## cubic Ra2IrNiO6 [Fm-3m]
GGA-PBEsol results
remark: doubtful: the moment doesn't fit the electron count, so bands are partly filled on this k-mesh
density of states within about 0.4 eV of the Fermi level: 0.495 states/eV per atom
spin polarisation near the Fermi level: 1.74 %
largest spin moment on one atom: 1.614 μB

## SrAuZn2Ge [Fmm2]
SCAN+rVV10 results
density of states within about 0.4 eV of the Fermi level: 0.305 states/eV per atom

## tetragonal Ag9Ga2Sn [P4/mmm], neutral silver vacancy defect (site 4 of 4), supercell size: 24 atoms
rSCAN results
remark: doubtful
density of states within about 0.4 eV of the Fermi level: 0.345 states/eV per atom

## rhombohedral Sc7Cl12 [R-3]
SCAN results
density of states within about 0.4 eV of the Fermi level: 0.721 states/eV per atom

## trigonal Pt2In3 [P-3m1], hafnium at the indium position (11-fold site), x_Hf = 16.7%
GGA-PBEsol results
density of states within about 0.4 eV of the Fermi level: 0.296 states/eV per atom

## FeCu4S4 [I-42m], Sn substituting for Fe, 1 in 4
GGA-PBEsol results
density of states within about 0.4 eV of the Fermi level: 0.365 states/eV per atom
spin polarisation near the Fermi level: 38.19 %
net spin moment of the cell: 11.87 μB
largest spin moment on one atom: 2.906 μB

## Cr4VTe8 [P-3m1], Bi substituting for Te (3-fold site), 1 in 16
GGA-PBEsol results
density of states within about 0.4 eV of the Fermi level: 0.640 states/eV per atom
spin polarisation near the Fermi level: 56.75 %
largest spin moment on one atom: 2.939 μB

## monoclinic Hf3NbTi2C6 [C2/m], neutral titanium vacancy defect, supercell size: 24 atoms
GGA-PBEsol results
density of states within about 0.4 eV of the Fermi level: 0.318 states/eV per atom

## cubic ZrBi [P2_13]
HSEsol results
density of states within about 0.4 eV of the Fermi level: 0.396 states/eV per atom

## A15 Nb3Al [Pm-3n], platinum at the aluminum position, x_Pt = 25%
GGA-PBEsol results
density of states within about 0.4 eV of the Fermi level: 1.036 states/eV per atom

## trigonal BaLaAl2Ge2 [P-3m1], mercury at the aluminum position, 1 of 8 replaced
LDA results
density of states within about 0.4 eV of the Fermi level: 0.476 states/eV per atom

## tetragonal La4Al3O10 [I4/mmm], carbon at the oxygen position (site 3 of 4), x_C = 5%
GGA-PBEsol results
density of states within about 0.4 eV of the Fermi level: 0.036 states/eV per atom

## tetragonal ScAsTe [P4/nmm], phosphorus at the arsenic position, 1 of 8 replaced
optB86b-vdW results
density of states within about 0.4 eV of the Fermi level: 0.329 states/eV per atom

## rhombohedral Hf6TiN7 [R-3m]
r2SCAN-L results
density of states within about 0.4 eV of the Fermi level: 0.328 states/eV per atom

## tetragonal Zr10AlSnSb4 [I422], cadmium at the antimony position, x_Cd = 25%
r²SCAN results
density of states within about 0.4 eV of the Fermi level: 0.777 states/eV per atom

## hexagonal Zr2TiAl3 [P6_3/mmc], neutral zirconium-on-titanium antisite, supercell size: 36 atoms
r²SCAN results
density of states within about 0.4 eV of the Fermi level: 0.847 states/eV per atom

## monoclinic Ir2RhAl4 [P2/m]
r²SCAN results
density of states within about 0.4 eV of the Fermi level: 0.373 states/eV per atom
energy of mixing from Ir3Al4 and Rh3Al4 in the R-3m structure: 8.375 meV/atom

## trigonal In2Au2Sn [P-3m1], copper at the gold position, 1 of 12 replaced
r²SCAN results
density of states within about 0.4 eV of the Fermi level: 0.408 states/eV per atom

## cubic NbIr7 [Fm-3m], neutral iridium vacancy defect (next to 12 Ir), supercell size: 32 atoms
OFR2 results
density of states within about 0.4 eV of the Fermi level: 0.776 states/eV per atom

## orthorhombic ZrCu4Al8 [Immm], neutral aluminum vacancy defect (14-fold site), supercell size: 26 atoms
HSE results
density of states within about 0.4 eV of the Fermi level: 0.238 states/eV per atom

## orthorhombic Zr2Ni2GeSb [Fdd2], hafnium at the zirconium position, 1 of 8 replaced
AM05 results
density of states within about 0.4 eV of the Fermi level: 0.404 states/eV per atom

## rhombohedral RhPd4 [R-3m]
r²SCAN results
density of states within about 0.4 eV of the Fermi level: 1.632 states/eV per atom

## tetragonal FeBi2 [I4/mcm]
r²SCAN results
density of states within about 0.4 eV of the Fermi level: 0.676 states/eV per atom
spin polarisation near the Fermi level: -48.35 %
largest spin moment on one atom: 2.835 μB

## HfTiTa2Ge2 [I4mm]
r2SCAN+SOC results
density of states within about 0.4 eV of the Fermi level: 0.497 states/eV per atom